Simulation summary

compound  system  functional  remark  result
amorphous SiO2 film surface with an areal OH density of 4.1/nm²  reaction O-H* + Ru(tmm)(CO)3 → O-Ru(CO)3(tmm·H)* (Ru(tmm)(CO)3 = tricarbonyl(trimethylenemethane)ruthenium) at a full inhibitor layer of tris(dimethylamino)(methyl)silane (bound by SiMe(NMe2)3 + H* → SiC5H15N2* + C2H7N; 1.4 per nm²), 1.45 nm² slab cell, gas phase at 10 Pa  transition-state theory on ωB97M-V//r²SCAN+rVV10  not checked against measurements; from a constrained structure, not a true saddle; one patch of a glass that a learned potential made; the product can fall back, so it assumes a further step that takes 1 s; the slab has a lower form; with estimated vibrations  base-10 logarithm of the per-site net rate in s⁻¹ at 150 °C, assuming no competing reactions -12.7; base-10 logarithm of the per-site net rate in s⁻¹ at 250 °C, assuming no competing reactions -11.3; base-10 logarithm of the per-site net rate in s⁻¹ at 350 °C, assuming no competing reactions -11.7
clean Ru(0001) surface  reaction Ru(tmm)(CO)3 → Ru(tmm)(CO)2* + CO* (Ru(tmm)(CO)3 = tricarbonyl(trimethylenemethane)ruthenium) at a full inhibitor layer of (dimethylamino)trimethylsilane (bound by SiMe3(NMe2) → SiC5H14N* + ½ H2; 1.9 per nm²), 1.57 nm² slab cell, gas phase at 10 Pa  transition-state theory on r²SCAN+rVV10  not checked against measurements; from a constrained structure, not a true saddle; the inhibitors move aside, over an unknown barrier; the top may be a constrained point on the way into the layer; with estimated vibrations  base-10 logarithm of the per-site net rate in s⁻¹ at 150 °C, assuming no competing reactions -10.4; base-10 logarithm of the per-site net rate in s⁻¹ at 250 °C, assuming no competing reactions -8.8; base-10 logarithm of the per-site net rate in s⁻¹ at 350 °C, assuming no competing reactions -7.6
amorphous MoO3 with 4.1 OH/nm² (model of the native oxide on Mo)  reaction C2H5O* → C2H4 + OH* at a full inhibitor layer of ethanol (bound by EtOH + OH* → C2H5O* + H2O; 3.4 per nm²), surface cell area 1.46 nm²  transition-state theory on rev-vdW-DF2//r²SCAN+rVV10  r2SCAN+rVV10 missed its lab check on layers' densities and losses; from a constrained structure, not a true saddle; one patch of a glass that a learned potential made; the loss may only thin the layer; with estimated vibrations  base-10 logarithm of the per-site net rate in s⁻¹ at 150 °C, assuming no competing reactions -2.9; base-10 logarithm of the per-site net rate in s⁻¹ at 250 °C, assuming no competing reactions 0.2; base-10 logarithm of the per-site net rate in s⁻¹ at 350 °C, assuming no competing reactions 2.3; base-10 logarithm of the per-site net rate in s⁻¹ at 450 °C, assuming no competing reactions 3.9
amorphous Si3N4 with 4.3 NH2 and 4.3 NH per nm², carrying the product of N-H* + Ru(C6H6)(chd) → N-Ru(C6H6)(chd·H)*  reaction Ru(C6H6)(chd·H)* + H2 → RuH(C6H6)(chd·H)* + H* (with that H on an atom that held the fragment), 1.16 nm² slab cell, gas phase at 10 Pa  transition-state theory on ωB97M-V//r²SCAN+rVV10  not checked against measurements; a lower path may exist; its edge-sharing tetrahedra may be unusually reactive; one patch of a glass that a learned potential made; the precursor's own reaction is doubtful; the product can fall back, so it assumes a further step that takes 1 s; the slab has a lower form; with estimated vibrations  base-10 logarithm of the per-site net rate in s⁻¹ at 150 °C, assuming no competing reactions -5.6; base-10 logarithm of the per-site net rate in s⁻¹ at 250 °C, assuming no competing reactions -6.6; base-10 logarithm of the per-site net rate in s⁻¹ at 350 °C, assuming no competing reactions -7.3; base-10 logarithm of the per-site net rate in s⁻¹ at 450 °C, assuming no competing reactions -7.8
clean Cu(111) surface  reaction Ru(EtCp)2 → C14H17Ru* + H* (by C-H scission; Ru(EtCp)2 = bis(ethylcyclopentadienyl)ruthenium) at a full inhibitor layer of 2,2,6,6-tetramethyl-3,5-heptanedione (enol) (bound by Hthd → C11H19O2* + ½ H2; 1.3 per nm²), less one molecule per cell,, 1.48 nm² slab cell, gas phase at 10 Pa  transition-state theory on r²SCAN+rVV10  not checked against measurements; an unconfirmed saddle; assumes that the H is carried off; no path to this product was searched; the inhibitors move aside, over an unknown barrier; with estimated vibrations  base-10 logarithm of the per-site net rate in s⁻¹ at 150 °C, assuming no competing reactions -2.8; base-10 logarithm of the per-site net rate in s⁻¹ at 250 °C, assuming no competing reactions -2.4; base-10 logarithm of the per-site net rate in s⁻¹ at 350 °C, assuming no competing reactions -2.0
amorphous Al2O3 film surface with an areal OH density of 7.2/nm²  reaction Hacac → acac* + H* (by O-H scission; Hacac = acetylacetone (enol)), 1.11 nm² slab cell, gas phase at 10 Pa  transition-state theory on HSE06-D3(BJ)//r²SCAN+rVV10  r2SCAN+rVV10 missed its lab check on sticking probabilities; a lower path may exist; one patch of a glass that a learned potential made; the product can fall back, so it assumes a further step that takes 1 s; the slab has a lower form; with estimated vibrations  base-10 logarithm of the per-site net rate in s⁻¹ at 150 °C, assuming no competing reactions -3.3; base-10 logarithm of the per-site net rate in s⁻¹ at 250 °C, assuming no competing reactions -4.9; base-10 logarithm of the per-site net rate in s⁻¹ at 350 °C, assuming no competing reactions -6.4; base-10 logarithm of the per-site net rate in s⁻¹ at 450 °C, assuming no competing reactions -7.6
amorphous HfO2 film surface with an areal OH density of 6.7/nm²  reaction O-H* + SiMe(NMe2)3 → O-SiMe(NMe2)2* + HNMe2 (SiMe(NMe2)3 = tris(dimethylamino)(methyl)silane), 1.19 nm² slab cell, gas phase at 10 Pa  transition-state theory on rev-vdW-DF2//r²SCAN+rVV10  this method missed its lab check on sticking probabilities; one patch of a glass that a learned potential made  base-10 logarithm of the per-site net rate in s⁻¹ at 150 °C, assuming no competing reactions -6.3; base-10 logarithm of the per-site net rate in s⁻¹ at 250 °C, assuming no competing reactions -5.9; base-10 logarithm of the per-site net rate in s⁻¹ at 350 °C, assuming no competing reactions -5.7; base-10 logarithm of the per-site net rate in s⁻¹ at 450 °C, assuming no competing reactions -5.5
clean Pt(111) surface  reaction HfCl4 → HfCl3* + Cl* at a full inhibitor layer of acetic acid (bound by AcOH → C2H3O2* + ½ H2; 7.2 per nm²), less one molecule per cell,, 1.67 nm² slab cell, gas phase at 10 Pa  transition-state theory on optB88-vdW//r²SCAN+rVV10  not checked against measurements; an inhibitor lifts off the surface, over an unknown barrier; includes a rearrangement of the surface; the inhibitors move aside, over an unknown barrier; the product can fall back, so it assumes a further step that takes 1 s; with estimated vibrations  base-10 logarithm of the per-site net rate in s⁻¹ at 150 °C, assuming no competing reactions 4.1; base-10 logarithm of the per-site net rate in s⁻¹ at 250 °C, assuming no competing reactions 1.6; base-10 logarithm of the per-site net rate in s⁻¹ at 350 °C, assuming no competing reactions -0.6
clean W(110) surface  reaction MoF6 → MoF5* + F* at a full inhibitor layer of pyridine (bound by pyridine → C5H4N* + ½ H2; 4.7 per nm²), 1.48 nm² slab cell, gas phase at 10 Pa  transition-state theory on rev-vdW-DF2//r²SCAN+rVV10  not checked against measurements; each molecule is taken to wait as the bound ion; from a constrained structure, not a true saddle; other bonds change too; the adsorbed precursor is ionized, so this holds only at about one per cell; the inhibitors move aside, over an unknown barrier; the product can fall back, so it assumes a further step that takes 1 s; the top may be a constrained point on the way into the layer; with estimated vibrations  base-10 logarithm of the per-site net rate in s⁻¹ at 250 °C, assuming no competing reactions -12.0; base-10 logarithm of the per-site net rate in s⁻¹ at 400 °C, assuming no competing reactions -9.7; base-10 logarithm of the per-site net rate in s⁻¹ at 550 °C, assuming no competing reactions -9.4
bare Mo(110)  reaction EtSH → SEt* + H* (by S-H scission; EtSH = ethanethiol), 1.12 nm² cell, gas at 10 Pa  transition-state theory on optB88-vdW//r²SCAN+rVV10  r2SCAN+rVV10 missed its lab check on sticking probabilities; with estimated vibrations  base-10 logarithm of the per-site net rate in s⁻¹ at 150 °C, assuming no competing reactions 4.5; base-10 logarithm of the per-site net rate in s⁻¹ at 250 °C, assuming no competing reactions 4.5; base-10 logarithm of the per-site net rate in s⁻¹ at 350 °C, assuming no competing reactions 4.4; base-10 logarithm of the per-site net rate in s⁻¹ at 450 °C, assuming no competing reactions 4.4
Ge(100)-(2×1), with one H on each dimer atom  reaction Ge-H* + SiH3Me → Ge-SiH2Me* + H2 (SiH3Me = methylsilane), 1.28 nm² cell, gas at 10 Pa  transition-state theory on ωB97M-V//r²SCAN+rVV10  r2SCAN+rVV10 missed its lab check on sticking probabilities; other bonds change too  base-10 logarithm of the per-site net rate in s⁻¹ at 150 °C, assuming no competing reactions -21.0; base-10 logarithm of the per-site net rate in s⁻¹ at 250 °C, assuming no competing reactions -16.8; base-10 logarithm of the per-site net rate in s⁻¹ at 350 °C, assuming no competing reactions -13.9; base-10 logarithm of the per-site net rate in s⁻¹ at 450 °C, assuming no competing reactions -11.8
bare TiN(100)  reaction [C6H5N]H* + Ru(EtCp)(dmpd) → [C6H5N]Ru(EtCp)* + Hdmpd (Ru(EtCp)(dmpd) = (2,4-dimethylpentadienyl)(ethylcyclopentadienyl)ruthenium) at a full inhibitor layer of aniline (bound by aniline → C6H6N* + ½ H2; 4.5 per nm²), less one molecule per cell,, 1.78 nm² cell, gas at 10 Pa  transition-state theory on r²SCAN+rVV10  not checked against measurements; from a constrained structure, not a true saddle; its electronic state is in doubt; the final products' energy is unknown; with estimated vibrations  base-10 logarithm of the per-site net rate in s⁻¹ at 150 °C, assuming no competing reactions -50.8; base-10 logarithm of the per-site net rate in s⁻¹ at 250 °C, assuming no competing reactions -41.4; base-10 logarithm of the per-site net rate in s⁻¹ at 350 °C, assuming no competing reactions -35.0
amorphous TiO2 film surface with an areal OH density of 4.1/nm²  reaction O-[C6H11]* + MoO2Cl2 → O-MoOCl2(O[C6H11])* at a full inhibitor layer of 3-hexyne (bound by hexyne + H* → C6H11*; 2.7 per nm²), less one molecule per cell,, 1.46 nm² slab cell, gas phase at 10 Pa  transition-state theory on HSE06-D3(BJ)//r²SCAN+rVV10  not checked against measurements; one patch of a glass that a learned potential made; the product can fall back, so it assumes a further step that takes 1 s; with estimated vibrations  base-10 logarithm of the per-site net rate in s⁻¹ at 250 °C, assuming no competing reactions -5.7; base-10 logarithm of the per-site net rate in s⁻¹ at 400 °C, assuming no competing reactions -5.1; base-10 logarithm of the per-site net rate in s⁻¹ at 550 °C, assuming no competing reactions -6.6
amorphous Ta2O5 film surface with an areal OH density of 4.7/nm²  reaction Mo(C6H6)2 → Mo(C6H6)* + C6H6, 1.27 nm² slab cell, gas phase at 10 Pa  transition-state theory on HSE06-D3(BJ)//r²SCAN+rVV10  r2SCAN+rVV10 missed its lab check on sticking probabilities; a lower path may exist; a structure isn't fully relaxed; one patch of a glass that a learned potential made; the adsorbed product is no minimum; the products lie above the transition state; the slab has a lower form; with estimated vibrations  base-10 logarithm of the per-site net rate in s⁻¹ at 150 °C, assuming no competing reactions -18.5; base-10 logarithm of the per-site net rate in s⁻¹ at 250 °C, assuming no competing reactions -12.7; base-10 logarithm of the per-site net rate in s⁻¹ at 350 °C, assuming no competing reactions -10.1; base-10 logarithm of the per-site net rate in s⁻¹ at 450 °C, assuming no competing reactions -8.3
clean Co(0001) surface  reaction MoO2Cl2 → MoO2Cl* + Cl* at a full inhibitor layer of (dimethylamino)trimethylsilane (bound by SiMe3(NMe2) → SiC5H14N* + ½ H2; 2.0 per nm²), less one molecule per cell,, 1.47 nm² slab cell, gas phase at 10 Pa  transition-state theory on optB88-vdW//r²SCAN+rVV10  not checked against measurements; an upper limit; with estimated vibrations  base-10 logarithm of the per-site net rate in s⁻¹ at 250 °C, assuming no competing reactions 4.2; base-10 logarithm of the per-site net rate in s⁻¹ at 400 °C, assuming no competing reactions 4.2; base-10 logarithm of the per-site net rate in s⁻¹ at 550 °C, assuming no competing reactions 4.1
bare Si0.5Ge0.5(100), with buckled dimers (p(2×2))  reaction SiH2Cl2 → SiH2Cl* + Cl*, 1.22 nm² cell, gas at 10 Pa  transition-state theory on rev-vdW-DF2//r²SCAN+rVV10  this method missed its lab check on sticking probabilities; a by-product's leaving isn't counted; a lower path may exist; a lower, reacted state exists; one random arrangement of the alloy; the product can fall back, so it assumes a further step that takes 1 s  base-10 logarithm of the per-site net rate in s⁻¹ at 150 °C, assuming no competing reactions 1.7; base-10 logarithm of the per-site net rate in s⁻¹ at 250 °C, assuming no competing reactions 1.3; base-10 logarithm of the per-site net rate in s⁻¹ at 350 °C, assuming no competing reactions 0.4; base-10 logarithm of the per-site net rate in s⁻¹ at 450 °C, assuming no competing reactions -1.2